First-principles data

Rh₂Sr₂GeSi (space group P4mm), Siᵢ⁰, 24-atom cell, from the pure elements / vdW-DF3-opt2 / E_form: 0.25 eV
Cd5S2Se3 (space group I-4m2), neutral Cd interstitial, 30-atom cell, from the pure elements / HSE06 (remark: doubtful: it includes the strain energy of another functional's geometry) / E_form: 2.73 eV
PtSnTiS₆ (space group Cm), Tiᵢ⁰, 27-atom cell, from the pure elements / r2SCAN (remark: doubtful: it includes the strain energy of another functional's geometry) / E_form: -1.85 eV
GaAl6As7 (space group I-4m2), neutral Li interstitial, 28-atom cell, from the pure elements / HSE06 (remark: doubtful: it includes the strain energy of another functional's geometry) / E_form: 0.63 eV